| formula | system | method | remark | change in atomic-sphere s occupancy Δn$_s$ (same atom, with the defect minus without) |
|---|---|---|---|---|
| amorphous indium-zinc oxide (2:1 In:Zn) | Zn atom (with a share of the trapped electrons; neighbours O at 1.90, 1.94 and 2.19 Å; nearest metal In at 2.72 Å; 1.76 Å from the defect) at an O vacancy with one H 3.8 Å away (charge -1; as H on metal; the missing O was bonded to 3 In and 1 Zn; the metals nearest to the vacant site are Zn at 1.8 Å, In at 1.8 Å, In at 2.2 Å, Zn at 2.9 Å and In at 3.2 Å) | DFT-r2SCAN | a learned potential made the glass; it may ionize in a larger cell; metals trap two of the electrons, and in HSE06 such forms are almost never as stable as charge +1 | 0.05 |
| amorphous indium-gallium oxide (2:1 In:Ga) | In atom (with a share of the trapped electrons; neighbours O at 2.20, 2.20, 2.26, 2.27 and 2.42 Å; nearest metal In at 2.84 Å; 3.72 Å from the defect) at interstitial H (charge -1; as a hydroxyl; nearest metals In at 2.5 Å, In at 2.6 Å, In at 2.7 Å, Ga at 2.8 Å and Ga at 3.1 Å) | DFT-r2SCAN | a learned potential made the glass; metals trap two of the electrons, and in HSE06 such forms are almost never as stable as charge +1; includes a lasting rearrangement of the glass | 0.11 |